DFT results

compound  symmetry  case  theory  remark  site spin magnetisation (Voronoi-cell integration) [electrons]  local s-channel spin population (PAW-sphere projection) [electrons]  N$_{p}$↑ − N$_{p}$↓ in the atom's PAW sphere [electrons]  d-projected spin magnetization within the atom's PAW sphere [electrons]
polar orthorhombic HfO$_{2}$  Pca2$_{1}$, orthorhombic  defect pair of Sr substituting for Hf and Sr substituting for Hf (Sr$_{Hf}$–Sr$_{Hf}$), charge -1, spin 1/2, about C1 symmetry, nucleus: Hf with 7 O at 2.02 to 2.29 Å, 3.99 Å from the atom with the most spin  DFT-HSE06  the electron may be partly the host's own  0.011  0.001  0.003  0.007
4H-SiC  -  defect pair of Cl substituting for C and B substituting for C (Cl$_{C}$–B$_{C}$), 4H polytype, charge +1, spin 1/2, on the hexagonal site of C and the quasi-cubic site of C, about Cs symmetry, nucleus: Si with 4 C at 1.88 to 1.91 Å and 1 Si at 2.61 Å, 2.61 Å from the atom with the most spin  DFT-HSE06  -  0.055  0.002  0.001  0.015